Al2 Mg2 Se5 in P-3m1, point defect Si_{Al} / HSE06 / transition level above valence band (+1/-1) 1.22 eV / transition level below conduction band (+1/-1) 0.91 eV
Mg1 O1 in Fm-3m, point defect C_{i} / HSE06 / transition level above valence band (+1/0) 2.89 eV / transition level below conduction band (+1/0) 3.65 eV / transition level above valence band (0/-1) 5.26 eV / transition level below conduction band (0/-1) 1.28 eV / transition level above valence band (-1/-2) 5.73 eV / transition level below conduction band (-1/-2) 0.82 eV
zincblende GaAs, V_{Ga}-Zn_{Ga} / r2SCAN (remark: Zn_Ga–v_Ga(0) can rearrange into a lower defect; the host may rearrange around Zn_Ga–v_Ga(0); the host may rearrange around Zn_Ga–v_Ga(-1); Zn_Ga–v_Ga can rearrange into a lower defect) / transition level above valence band (0/-1) 0.12 eV
tetragonal HfO2, point defect Hf_{i} / HSE06 (remark: further charges may be stable) / transition level above valence band (+4/+3) 4.18 eV / transition level below conduction band (+4/+3) 2.19 eV / transition level above valence band (+3/+2) 4.34 eV / transition level below conduction band (+3/+2) 2.03 eV / transition level above valence band (+2/+1) 4.76 eV / transition level below conduction band (+2/+1) 1.61 eV
Y2ZnO4 in C2/m, Y on Zn's site / r²SCAN with HSE06 band edges / transition level above valence band (+1/-1) 3.40 eV / transition level below conduction band (+1/-1) 1.23 eV / transition level above valence band (-1/-2) 3.44 eV / transition level below conduction band (-1/-2) 1.19 eV / transition level above valence band (-2/-3) 3.56 eV / transition level below conduction band (-2/-3) 1.07 eV
ordered MgTe0.75S0.25 in Pmn21, point defect F_{Te}, at (0, 0.16, 0.61), Wyckoff 2a / r²SCAN+rVV10 with HSE06 band edges / transition level above valence band (+1/0) 2.41 eV / transition level below conduction band (+1/0) 0.93 eV / transition level above valence band (0/-1) 2.48 eV / transition level below conduction band (0/-1) 0.86 eV
Ge1 Li2 S4 Sr1 in I-42m, point defect V_{S} / DD-RSH-CAM (remark: further charges may be stable) / transition level above valence band (+2/+1) 1.59 eV / transition level below conduction band (+2/+1) 2.54 eV / transition level above valence band (+1/0) 1.73 eV / transition level below conduction band (+1/0) 2.40 eV
ordered SrSe0.75S0.25 in P4/mmm, point defect N_{S} / HSE06 / transition level above valence band (0/-1) 1.60 eV / transition level below conduction band (0/-1) 1.50 eV
As4 Ge1 Na8 in Fd-3m, point defect O_{As} / HSE06 / transition level above valence band (+1/0) 0.68 eV / transition level below conduction band (+1/0) 0.02 eV
ordered Hf0.5Zr0.5O2 in Pc, point defect La_{Hf}, atomically ordered alloy / r2SCAN / transition level above valence band (0/-1) 0.15 eV
Mg5(BO3)3F in Pnma, F vacancy / HSE06 / transition level above valence band (+1/0) 4.60 eV / transition level below conduction band (+1/0) 2.66 eV / transition level above valence band (0/-1) 5.55 eV / transition level below conduction band (0/-1) 1.71 eV
Mg2SnS4 in Pnma, Sn vacancy / r²SCAN with HSE06 band edges (remark: further charges may be stable) / transition level above valence band (+2/0) 1.65 eV / transition level below conduction band (+2/0) 1.59 eV / transition level above valence band (0/-2) 2.27 eV / transition level below conduction band (0/-2) 0.97 eV / transition level above valence band (-3/-4) 2.83 eV / transition level below conduction band (-3/-4) 0.41 eV
Li3HoSb2 in P-3m1, C on Sb's site / r²SCAN with HSE06 band edges (remark: 4f levels left out) / transition level above valence band (0/-1) 0.01 eV / transition level below conduction band (0/-1) 0.13 eV
In2 Se3 in Imm2, point defect Zn_{In} / r²SCAN+rVV10 with HSE06 band edges (remark: further charges may be stable) / transition level above valence band (0/-1) 0.52 eV / transition level below conduction band (0/-1) 0.62 eV
I1 La1 O9 V2 in Pbcm, vanadium interstitial / HSE06 (remark: further charges may be stable) / transition level above valence band (+5/+4) 0.83 eV / transition level below conduction band (+5/+4) 3.13 eV / transition level above valence band (+4/+3) 1.75 eV / transition level below conduction band (+4/+3) 2.20 eV / transition level above valence band (+3/+1) 2.17 eV / transition level below conduction band (+3/+1) 1.78 eV
alpha-GaN, P_{N}-Mg_{Ga} / HSE06 (remark: Mg_Ga–P_N can rearrange into a lower defect) / transition level above valence band (0/-1) 1.07 eV / transition level below conduction band (0/-1) 2.13 eV